{"compound": "CuH4WNS4", "space_group": "I-4", "method": "r2SCAN+D3(BJ)", "remark": "doubtful", "hole effective mass (harmonic mean over directions) [mₑ]": 2.965}
{"compound": "Mg3PI3", "space_group": "Pm", "method": "GGA-PBEsol", "remark": "doubtful", "hole effective mass (harmonic mean over directions) [mₑ]": 0.621}
{"compound": "Al4Ga4P3As4Sb", "space_group": "Pm", "method": "DFT-LDA", "hole effective mass (harmonic mean over directions) [mₑ]": 0.210}
{"compound": "AlInSSe2", "space_group": "Cc", "method": "r2SCAN+D3(BJ)", "remark": "doubtful", "hole effective mass (harmonic mean over directions) [mₑ]": 0.766}
{"compound": "Al2AsSb", "space_group": "R3m", "method": "GGA-PBEsol", "hole effective mass (harmonic mean over directions) [mₑ]": 0.220, "G_VRH [GPa]": 32.98, "polycrystalline Young's modulus (Hill) [GPa]": 83.82, "elastic constant C11 [GPa]": 110.0, "elastic constant C12 [GPa]": 37.94}
{"compound": "Ga3BP4", "space_group": "P-4m2", "method": "rSCAN", "hole effective mass (harmonic mean over directions) [mₑ]": 0.242}
{"compound": "MgTiO3", "space_group": "Cmcm", "method": "r2SCAN meta-GGA", "hole effective mass (harmonic mean over directions) [mₑ]": 0.789}
{"compound": "Na3ScO3", "space_group": "Pm-3m", "method": "OFR2", "remark": "doubtful", "hole effective mass (harmonic mean over directions) [mₑ]": 3.470}
{"compound": "BaMgNF", "space_group": "P4/nmm", "method": "TASK", "remark": "doubtful", "hole effective mass (harmonic mean over directions) [mₑ]": 1.947}
{"compound": "MgSnN2", "space_group": "I4_1/amd", "method": "WC", "remark": "doubtful", "hole effective mass (harmonic mean over directions) [mₑ]": 0.885}
{"compound": "BaY2O4", "space_group": "Fd-3m", "method": "vdW-DF-cx", "hole effective mass (harmonic mean over directions) [mₑ]": 1.415}
{"compound": "BaCu2Te2", "space_group": "P-3m1", "method": "BEEF-vdW", "hole effective mass (harmonic mean over directions) [mₑ]": 0.215}